Simulation summary

Calculations on an O atom (bonded to 2 In and 1 Ga; 3.58 Å from the defect) at interstitial H (charge -1; as a hydroxyl; nearest metals In at 2.4 Å, Ga at 2.6 Å, In at 2.6 Å, In at 2.7 Å and In at 2.8 Å) in amorphous InGaO_x (In/Ga = 3/1) with DFT (r2SCAN) (remark: not checked against measurements; a learned potential made the glass; it may ionize in a larger cell; metals trap two of the electrons, and in HSE06 such forms are almost never as stable as charge +1; without the cell's charged background, about 0.2 eV higher per unit of positive charge; with the core hole its sign may differ) yield an initial-state ΔBE(O 1s) vs. the O mean in the defect-free film of -0.18 eV and an O 1s BE shift (initial state only, same atom, defective minus pristine) of 0.06 eV. With DFT-PBEsol, we obtain for the band of the Si-N stretch of NH bonded to Mo and Si (mixed with the Si-N stretch of NH2 bonded to Si; Mo-N stretch of NH bonded to Mo and Si; one mode per cell) at the reacting site after the step N-H* + Mo(NtBu)2(NMe2)2 → N-Mo(NtBu)2(NMe2)* + HNMe2 on (0001)-oriented β-Si₃N₄ with 6.0 NH₂ and 6.0 NH surface species per nm² (1.5 nm² cell) (remark: such values missed their lab check in r2SCAN+rVV10; the product may have lower forms) a harmonic vibrational frequency of 864 cm^-1. Calculations on inward diffusion of F at the Si-terminated IrSi(011) surface (axes b < a < c, the most weakly bound atom of an adsorbed layer of 5.1 F atoms/nm² (4 per cell), with the others left on the surface, from its most stable site on the surface to that up to 2.15 Å deep) with RPBE + harmonic transition-state theory on rescaled rev-vdW-DF2 geometries and vibrations (remark: not checked against measurements; a lower route may have been missed) yield a log₁₀(k/s⁻¹) at 200 °C of -46.9, a log₁₀(k/s⁻¹) at 300 °C of -36.6 and a log₁₀(k/s⁻¹) at 400 °C of -29.4. Calculations on interstitial Ni in YAG (Y3Al5O12) (Ia-3d) (with the pure elements as reservoirs) with hybrid DFT (HSE06) (remark: a lower state may be missing; a hybrid suits this metal reservoir poorly; not checked against measurements) yield an E_form (E_F at midgap) of 3.28 eV, a favoured charge state with the Fermi energy at the middle of the band gap of 2 e, a formation energy at the VBM for charge state +3 of -3.44 eV, a formation energy at the VBM for charge state +2 of -3.00 eV, a formation energy at the VBM for charge state +1 of 0.20 eV and a formation energy at the VBM for charge state 0 of 4.66 eV.